DFT results

V4Mn2Ba3O14F2 (C2/m) by r2SCAN+U shifted to the HSE06 gap => refractive index at 589 nm for light polarized at 35° to a 1.97, n(589 nm) at 18° from c 2.01, refractive index at 589 nm for light polarized along b 2.09
Y3InO (P-1) by r2SCAN+rVV10 => nearest-neighbour Y–O distance 2.17 Å, dNN(In–In) 2.95 Å
PdCuO2 (Pmna) by r2SCAN+U => magnetic moment 0.00 μB per atom
CrBaRbO4 (Pnma) by r2SCAN+U shifted to the HSE06 gap => n(0) 1.87, high-frequency relative permittivity 3.49, refractive index at 589 nm 1.94, birefringence Δn at long wavelengths 0.014, birefringence value (Δn) at λ = 589 nm 0.040, direct-transition absorption onset at α = 1 × 10⁴ cm⁻¹ 2.38 eV
Nb4ZnGeC2 (P-6m2) by r2SCAN meta-GGA => reflectivity at 450 nm 45 %, reflectivity at 550 nm 50 %, reflectivity at 633 nm 51 %, reflectivity at 650 nm 50 %
InBaLi (I4/mmm) by r2SCAN meta-GGA => DOS at EF 0.50 per eV per atom
MgHf2Zr (P4mm) by r2SCAN meta-GGA => electron population outside the atomic regions per formula unit 0.04
C11H11N3S2 (P-1) by r2SCAN+rVV10 => average Bader volume of C 9.5 Å3, average Bader volume of H 6.7 Å3, average Bader volume of N 12.2 Å3, average Bader volume of S 28.0 Å3
Cu2SrSi (P63/mmc) by r2SCAN meta-GGA => nearest-neighbour Cu–Si distance 2.41 Å, nearest-neighbour Sr–Cu distance 3.02 Å
ZrNaRb2OF5 (I4mm) by r2SCAN meta-GGA => Vzz at the Rb nucleus -2.86 ×10²¹ V/m², asymmetry parameter of the electric field gradient at Rb 0.88, Rb NQCC (absolute value) 9.23 MHz, highest pure quadrupole resonance frequency of rubidium 5.17 MHz, Vzz at the Na nucleus -0.53 ×10²¹ V/m², asymmetry parameter of the electric field gradient at Na 0.00
Ti2Zn2BaO7 (Imm2) by HSE06 hybrid DFT => computed minimum direct energy gap 4.64 eV, computed band gap including spin-orbit coupling 4.05 eV
Eu7Cl2F12 (P-6) by r2SCAN meta-GGA => elastic stiffness constant C11 119 GPa, elastic stiffness constant C12 56.9 GPa, elastic stiffness constant C13 48.7 GPa, elastic stiffness constant C33 109 GPa, elastic stiffness constant C44 32.0 GPa
Ca2BaGe3O9 (P-1) by r2SCAN meta-GGA => electron effective mass me* at 9° to [1−10] 0.44 m0, effective mass of electrons at an angle of 18° to the normal of the ab plane 0.46 m0, electron effective mass me* at 18° to [111] 0.47 m0
Al3Cu2IrZr2Hf (Amm2) by r2SCAN meta-GGA => reflectivity at 450 nm 46 %, reflectivity at 550 nm 50 %, reflectivity at 633 nm 53 %, reflectivity at 650 nm 53 %
Ir4CoLa2P3 (P-4m2) by r2SCAN meta-GGA => atomic volume 17.0 A^3/atom
Zr2MnIr3 (R-3m) by r2SCAN meta-GGA => ωp 2.79 eV, RMS Fermi velocity 2.43 ×10⁵ m/s, product of resistivity and mean free path 17.3 ×10⁻¹⁶ Ω m², minimum plasma frequency 2.62 eV, largest principal plasma frequency 3.09 eV, ρ × λ (best axis) 15.1 ×10⁻¹⁶ Ω m²
Fe2Y5Te2 (Cmcm) by r2SCAN+rVV10 => elastic stiffness constant C11 111 GPa, elastic stiffness constant C12 39.5 GPa, elastic stiffness constant C13 30.0 GPa, elastic stiffness constant C22 106 GPa, elastic stiffness constant C23 46.3 GPa, elastic stiffness constant C33 114 GPa
LaInGeSe4 (P21) by r2SCAN+rVV10 => elastic stiffness constant C44 12.8 GPa, elastic stiffness constant C55 17.1 GPa, elastic stiffness constant C66 12.7 GPa, elastic stiffness constant C15 -11.3 GPa, elastic stiffness constant C25 1.8 GPa, elastic stiffness constant C35 3.5 GPa
Sr3ZrF10 (Cmcm) by r2SCAN meta-GGA => average Bader volume of Sr 16.3 Å3, average Bader volume of Zr 9.2 Å3, average Bader volume of F 13.5 Å3
Pd4BaAs3 (P4/mmm) by r2SCAN meta-GGA => interband ε2 at 3 eV 5.9, interband ε2 at 5 eV 7.2
AlNi4Si3 (R3) by r2SCAN meta-GGA => reflectivity at 450 nm 54 %, reflectivity at 550 nm 55 %, reflectivity at 633 nm 55 %, reflectivity at 650 nm 54 %
Cu2Zr3Hf (P4mm) by r2SCAN meta-GGA => nearest-neighbour Hf–Cu distance 2.79 Å, nearest-neighbour Zr–Cu distance 2.84 Å
NbAgAu4 (P4/mmm) by r2SCAN meta-GGA => computed band gap including spin-orbit coupling 0.00 eV
Sc6Fe2Sn (Immm) by r2SCAN meta-GGA => N_3d(EF) of Sc in states/(eV·Sc atom) 0.71, N_3d(EF) of Fe in states/(eV·Fe atom) 0.54, N_5s(EF) of Sn in states/(eV·Sn atom) 0.009, N_5p(EF) of Sn in states/(eV·Sn atom) 0.093